In-Ga-O in the amorphous phase (In:Ga at. ratio 2:1), O atom (bonded to 1 In and 2 Ga; 2.89 Å from the defect) at interstitial H (charge -1; as H on metal; nearest metals Ga at 1.5 Å, Ga at 2.6 Å, Ga at 2.9 Å, In at 2.9 Å and In at 3.3 Å); r2SCAN meta-GGA (remark: not checked against measurements; a learned potential made the glass; usually not the lowest form at this charge; includes a lasting rearrangement of the glass; without the cell's charged background, about 0.2 eV higher per unit of positive charge; with the core hole its sign may differ); initial-state O 1s binding-energy shift (relative to its element's mean in the defect-free film): 0.13 eV; initial-state O 1s binding-energy shift (relative to the same atom without the defect): -0.17 eV
surface reaction AlI2* → AlI* + I* on the Al-terminated γ-TiAl(110) surface; optB88-vdW//rev-vdW-DF2 (remark: the same calculation in rev-vdW-DF2 missed its lab check); activation barrier from the adsorbed reactant: 0.21 eV
loss of one H atom from adsorbed COOH to the Cu(111) surface, leaving CO2* and H*; rev-vdW-DF2; O-H distance in the transition state (breaking bond): 1.46 Å; magnitude of the transition state's imaginary frequency (rigid slab): 1432 cm-1; net Bader charge on the adsorbate in the transition state: -0.54 e; zero-point correction to the forward barrier: -0.23 eV
NCCN* on Ru(0001); r2SCAN+rVV10//rev-vdW-DF2 (remark: the same calculation in rev-vdW-DF2 missed its lab check); formation energy (against NH3(g), CH4(g) and H2(g)): 5.07 eV
SiCl2OC(CH3)(CHC(CH3)(O)) adsorbed on Ni/Si-terminated NiSi(010) (axes b < a < c); RPBE//rev-vdW-DF2 (remark: the same calculation in rev-vdW-DF2 missed its lab check); formation energy (against CH4(g), H2O(g), SiH4(g), HCl(g) and H2(g)): 3.36 eV
gas-phase DEA reaction PtF4 + e⁻ → PtF3 + F⁻; B2GP-PLYP-D3(BJ)//ωB97X-D3(BJ) (remark: not checked against measurements); thermochemical threshold energy at 0 K: -0.38 eV
HI/a-HfO2 with 6.7 surface OH groups per nm², molecular adsorbate, areal density 0.84 nm⁻²; HSE06-D3//r2SCAN+rVV10 (remark: not checked against measurements; one small patch, and a learned potential made the glass; at best metastable, as a reacted form is lower in r2SCAN+rVV10); adsorption energy (negative if bound): -0.67 eV
aqueous-phase [Ce(C2O4)(H2O)6]2+, square antiprismatic, singlet, ligand bound by 2 carboxyl O; ligand, in any protonation state: oxalate; B3LYP-D4/C-PCM with 12 explicit outer waters; mean bond length from Ce to the ligand's carboxyl O: 2.320 Å; mean bond length from Ce to water: 2.436 Å; number of hydrogen bonds donated to the outer waters: 11; number of hydrogen bonds accepted from the outer waters: 4
splitting of the Si–N linkage of Si(NH2)3-N(SiH3)2 (a molecular model of silicon nitride) by a pair of HF molecules in aqueous media, explicit solvation by 3 extra waters, 1 molar etchant in preassociated form, associative channel; ωB97M-V/SMD//B3LYP-D4 (remark: this method missed its lab check); electronic energy of the third intermediate relative to the separated reactants (adduct): -187.2 kJ/mol; electronic energy of the fourth transition state relative to the separated reactants (2 H transfers): -96.2 kJ/mol; electronic energy of the fourth intermediate relative to the separated reactants (adduct): -122.2 kJ/mol; electronic energy of the fifth transition state relative to the separated reactants (Si-N breaks): -112.3 kJ/mol; electronic energy of the product complex relative to the separated reactants: -188.0 kJ/mol
c-Si, Ta interstitial, total magnetization (μB): 2 for q = +1, 1 for q = 0; HSE06 hybrid DFT (remark: the spin is unsure); mass-weighted displacement ΔQ between the charge states (+1/0): 1.11 amu^½ Å; largest displacement of an atom between the charge states (+1/0): 0.08 Å
gas-phase reaction GaMe2(NHEt) → GaMe2 + NHEt; a collision-limit estimate on r2SCAN-D4//PBE0-D3(BJ) (remark: not checked against measurements); log10 of an upper bound on the high-pressure rate constant in s⁻¹ (200 °C): -18.2; log10 of an upper bound on the high-pressure rate constant in s⁻¹ (300 °C): -11.7; log10 of an upper bound on the high-pressure rate constant in s⁻¹ (400 °C): -7.1
cyclo[CH2CH2CHCHCH]* → CpH* + H* on Co(0001); harmonic transition-state theory on rev-vdW-DF2 (remark: this method missed its lab check on barriers); log10 of the forward rate constant in s⁻¹ (200 °C): 11.3; log10 of the forward rate constant in s⁻¹ (300 °C): 11.6; log10 of the forward rate constant in s⁻¹ (400 °C): 11.8; log10 of the backward rate constant in s⁻¹ (300 °C, per site at unit coverages): 7.4
amorphous Ta2O5 with 4.7 OH per nm², reaction O-H* + MoO2Cl2 → O-MoO2Cl* + HCl at a full inhibitor layer of trimethoxy(propyl)silane (bound by Si(nPr)(OMe)3 + H* → SiC5H13O2* + CH4O; 1.6 per nm²), less one molecule per cell,, 1.27 nm² cell; HSE06-D3(BJ)//r2SCAN+rVV10 (remark: not checked against measurements; one patch of a glass that a learned potential made; the slab has a lower form); reaction energy (from the separated reactants to the separated products): -0.17 eV
Ta substituting for one Rh atom at a depth of 1.8 Å in Rh(100); RPBE on rescaled rev-vdW-DF2 geometries (remark: the same calculation in rev-vdW-DF2 missed its lab check on pure metals); substitution energy (Ta taken from solid Ta, Rh returned to solid Rh): -2.39 eV; segregation energy (from the like site 3.7 Å deep, negative if this site is favored): -0.53 eV
amorphous phase of In-Ga-Zn-O with 2:1:1 cation stoichiometry, In atom (neighbours O at 2.11, 2.12, 2.14 and 2.16 Å; nearest metal Zn at 2.84 Å; 1.92 Å from the defect) with the most spin in its sphere at an O vacancy (charge +1; the missing O was bonded to 3 In and 1 Zn; nearest metals In at 1.9 Å, Zn at 2.2 Å, In at 2.3 Å, In at 2.4 Å and Ga at 3.3 Å); r2SCAN meta-GGA (remark: not checked against measurements; a learned potential made the glass; this method's Ga and In couplings were 30 to 70% too small in two measured radicals; the isotropic part lacks core polarization; this form is never the stable one in HSE06); isotropic ¹¹⁵In hyperfine coupling: 2824 MHz; principal ¹¹⁵In hyperfine value (smallest in size): 2749 MHz; principal ¹¹⁵In hyperfine value (middle in size): 2752 MHz; principal ¹¹⁵In hyperfine value (largest in size): 2971 MHz
Ni2Al3 (P-3m1), (01-12) surface, axes: 4.0 × 4.0 × 4.9 Å; r2SCAN+rVV10//rev-vdW-DF2 (remark: not checked against measurements); surface energy: 2.22 J/m2